Calculated properties

Task: estimate the LAK on r2SCAN geometries result for an O atom (neighbours Ga at 1.81 Å (which has 4 O), Zn at 2.03 Å (4 O), In at 2.12 Å (4 O); 3.02 Å from the defect) at an O vacancy holding one H (charge +1; as H on metal; the missing O was bonded to 1 In and 2 Ga; nearest metals In at 2.0 Å, Ga at 2.7 Å, Ga at 2.9 Å, Zn at 3.2 Å and Zn at 3.3 Å) in low-density amorphous InGaZnO4 (4.75 g/cm³) (remark: such values missed their lab check; a learned potential made the glass; includes a lasting rearrangement of the glass).
Answer: ¹⁷O NMR quadrupolar coupling parameter C_Q 4.98 MHz and quadrupolar asymmetry 0.35